DFT results

intermetallic HfAg₅ (space group P4/mmm) ((001) biaxial strain, ε∥ = +2%, ε⊥ = 0) was studied in r2SCAN, where its mean nearest-neighbour distance equals 2.941 angstrom, its minimum first-shell coordination distance d_min of Ag equals 2.918 angstrom and its longest Ag bond length in the first coordination shell equals 3.025 angstrom.
Within LDA, zinc hexafluorostannate (space group Fm3̄m) is found to have a CBM effective mass of 0.45 m₀.
Within PBEsol, VAgSi2 (space group P4/mmm) is found to have an average volume per atom of 14.3 Å3/atom.
intermetallic Sr₂PtAu₃ (space group R3̄m) was studied in HSE06, where its average volume per atom equals 22.2 Å3/atom.